DFT results

P4mm BaTiO$_{3}$(001) slab between two RuO$_{2}$-terminated SrRuO$_{3}$(001) electrodes held at the same potential, 17 cation planes thick, ending in BaO, cubic perovskite SrRuO3 strained to fit the film, abrupt single-domain model, with Sr in place of all the outermost cations at its top interface
functional: PBEsol on r2SCAN+rVV10 geometries
remark: not checked against measurements; sensitive to spin; a band edge may be pinned at the Fermi level
change in mean electron barrier of both interfaces on polarization reversal (P$_{up}$ − P$_{down}$): -0.03 eV

short-circuited Pt(111)/wurtzite Al$_{0.67}$Sc$_{0.33}$N(0001)/Pt(111) capacitor, 8 cation planes thick, ordered alloy with zigzag chains of the rarer cation, fcc Pt strained to fit the film, single domain, with 1 N added for each outermost cation at its top interface
functional: TASK on r2SCAN+rVV10 geometries
remark: not checked against measurements; an interface reacted
change in mean electron barrier of both interfaces on polarization reversal (P$_{up}$ − P$_{down}$): -0.49 eV

short-circuited Mo(110)/Hf$_{0.5}$Zr$_{0.5}$O$_{2}$(001)/Mo(110) capacitor with a polar Pca2_1 film, 8 cation planes thick, ordered alloy, bcc Mo strained to fit the film, abrupt single-domain model, polarization counted from cubic fluorite, with 1/2 O removed for each outermost cation at its top interface
functional: PBEsol on r2SCAN+rVV10 geometries
remark: not checked against measurements
change in mean electron barrier of both interfaces on polarization reversal (P$_{up}$ − P$_{down}$): -0.16 eV
energy difference between polarization states (up minus down): 0.16 J/m2

short-circuited Ru(0001)/Hf$_{0.5}$Zr$_{0.5}$O$_{2}$(111)/Ru(0001) capacitor with a polar Pca2_1 film, 6 cation planes thick, ordered alloy, hcp Ru strained to fit the film, abrupt single-domain model, polarization counted from cubic fluorite, with 1/2 O added for each outermost cation at its top interface
functional: LDA on r2SCAN+rVV10 geometries
remark: not checked against measurements
change in mean electron barrier of both interfaces on polarization reversal (P$_{up}$ − P$_{down}$): -0.02 eV
energy difference between polarization states (up minus down): -0.52 J/m2

a shorted capacitor of wurtzite Al0.67Sc0.33N (0001) between Al(111) electrodes, 8 cation planes thick, ordered alloy with zigzag chains of the rarer cation, fcc Al strained to fit the film, abrupt single-domain model, with 1/3 F added for each outermost cation at its top interface
functional: TASK on r2SCAN+rVV10 geometries
remark: not checked against measurements; an electrode reconstructed
change in mean electron barrier of both interfaces on polarization reversal (P$_{up}$ − P$_{down}$): -0.73 eV

a shorted capacitor of polar (Pca21) Hf0.5Zr0.5O2 (001) between W(110) electrodes, 8 cation planes thick, ordered alloy, bcc W strained to fit the film, abrupt single-domain model, polarization counted from cubic fluorite, with 1/2 O added and 1/2 H added for each outermost cation at its top interface
functional: RPBE on r2SCAN+rVV10 geometries
remark: not checked against measurements
change in mean electron barrier of both interfaces on polarization reversal (P$_{up}$ − P$_{down}$): -0.16 eV
energy difference between polarization states (up minus down): 0.11 J/m2

a shorted capacitor of tetragonal (P4mm) BaTiO3 (001) between Co-ended CoAl(001) electrodes, 16 cation planes thick, ending in TiO2 below and BaO above, CsCl-type CoAl strained to fit the film, abrupt single-domain model
functional: PBEsol on r2SCAN+rVV10 geometries
remark: not checked against measurements; carriers spilled into the film in r2SCAN+rVV10, so barriers and fields reflect a pinned band edge, not the interface; sensitive to spin
change in mean electron barrier of both interfaces on polarization reversal (P$_{up}$ − P$_{down}$): -0.01 eV

a shorted capacitor of tetragonal (P4mm) PbTiO3 (001) between SrO-ended SrRuO3(001) electrodes, 17 cation planes thick, ending in TiO2, cubic perovskite SrRuO3 strained to fit the film, abrupt single-domain model, with Sn in place of all the outermost cations at its top interface
functional: LDA on r2SCAN+rVV10 geometries
remark: not checked against measurements; sensitive to spin; a band edge is near the Fermi level in r2SCAN+rVV10, so carriers may spill into the film; carriers spilled into the film in r2SCAN+rVV10, so barriers and fields reflect a pinned band edge, not the interface
change in mean electron barrier of both interfaces on polarization reversal (P$_{up}$ − P$_{down}$): 0.03 eV

short-circuited Pt(001)/PbTiO$_{3}$(001)/Pt(001) capacitor with a tetragonal P4mm film, 17 cation planes thick, ending in TiO2, fcc Pt strained to fit the film, abrupt single-domain model, with Sn in place of all the outermost cations at its top interface
functional: LDA on r2SCAN+rVV10 geometries
remark: not checked against measurements; carriers spilled into the film in r2SCAN+rVV10, so barriers and fields reflect a pinned band edge, not the interface
change in mean electron barrier of both interfaces on polarization reversal (P$_{up}$ − P$_{down}$): 1.06 eV

a shorted capacitor of polar (Pca21) Hf0.5Zr0.5O2 (001) between Ti-ended TiN(111) electrodes, 8 cation planes thick, ordered alloy, rock-salt TiN strained to fit the film, abrupt single-domain model, polarization counted from cubic fluorite, with 1/2 O removed for each outermost cation at its top interface
functional: RPBE on r2SCAN+rVV10 geometries
remark: not checked against measurements
change in mean electron barrier of both interfaces on polarization reversal (P$_{up}$ − P$_{down}$): -0.03 eV
energy difference between polarization states (up minus down): -0.02 J/m2

shorted capacitor of wurtzite Al0.67Sc0.33N (0001) on Pt(111) and under Al(111), 8 cation planes thick, ordered alloy with zigzag chains of the rarer cation, fcc Pt and fcc Al strained to fit the film, abrupt single-domain model
functional: LDA on r2SCAN+rVV10 geometries
remark: not checked against measurements; an electrode reconstructed
change in mean electron barrier of both interfaces on polarization reversal (P$_{up}$ − P$_{down}$): -0.30 eV
energy difference between polarization states (up minus down): 2.04 J/m2

shorted capacitor of polar (Pca21) Hf0.5Zr0.5O2 (001) on W(110) and under Mo(110), 8 cation planes thick, ordered alloy, bcc W and bcc Mo strained to fit the film, abrupt single-domain model, polarization counted from cubic fluorite
functional: LDA on r2SCAN+rVV10 geometries
remark: not checked against measurements; sensitive to the k-mesh
change in mean electron barrier of both interfaces on polarization reversal (P$_{up}$ − P$_{down}$): -0.26 eV